Simulation summary

According to GGA-PBEsol, W on the Zr site in Zr2AgSe4 (I4_1/amd) (1 out of 8) has a substitution energy of 3.16 eV.

According to rVV10, the (110) surface plane of TaRu3Al2 (P4/mmm) (d_slab = 6.5 Å) (remark: doubtful) has a density of electronic states g(E) within roughly 0.2 eV on either side of the Fermi level of 0.980 states/eV per atom.

According to GGA-PBEsol, AgLiCdSiSe4 (I-4) has a V/N of 24.2 Å³ per atom.

At the GGA-PBEsol level, Hf3Ru2Ni (P4/mmm) (remark: without LO-TO splitting) shows a top zone-centre optical mode of 200 cm^-1.

According to r²SCAN, a neutral Ge vacancy defect (site 1 of 2) in La8Ge5Bi (I-4) (28-atom supercell, elemental reference states) has an E_form of 3.12 eV.

At the r2SCAN+D3(BJ)-ATM+SOC level, Au on the Pd site (12-fold site) in Pd5InGe (P4/mmm) (1 out of 20) shows a substitution energy of 0.10 eV.

At the BEEF-vdW level, the (100) surface plane of Ni3Cu4 (C2/m) (d_slab = 4.1 Å) (remark: doubtful: it includes the strain energy of another functional's geometry) shows a specific surface energy of 1.68 J m-2.

At the DFT-LDA level, the (100) surface plane of UCu2Si2 (I4/mmm) (d_slab = 3.9 Å) (remark: doubtful: the result may have an error that comes from the set-up or the analysis) shows a maximum spin magnetic moment on a single atom of 2.196 Bohr magnetons.

At the mTASK level, Pd2Al (Pnma) shows a calculated energy gap of 0.00 eV.

At the r2SCAN+SOC level, the (101) surface plane of SrRh2Sn2 (I4/mmm) (d_slab = 12.3 Å) shows a calculated energy gap of 0.00 eV.

According to r2SCAN+rVV10, the (010) surface plane of CoPt2Ni3 (Cm) (d_slab = 5.3 Å) (remark: doubtful: the cells may differ in a second way, such as a distortion that only some of them made, so their differences needn't come from the stated change) has an E_vac − E_F of 4.87 eV.

At the GGA-PBEsol level, the (100) surface plane of TiMnO4 (I-4m2) (d_slab = 7.4 Å) shows a net spin moment of 0.50 Bohr magnetons per atom.